Calculated properties

Calculations on the reaction GaCH3(g) + H* → GaH(CH3)* (insertion in a surface bond) at a surface Ge atom on Ge(001)-(2×1)-H surface (slab model with a 2.56 nm² lateral cell) with r²SCAN+rVV10 yield a d(Ga-Ge) of the new bond, product of 2.40 Å and a d(Ga-H) of the new bond, product of 1.55 Å.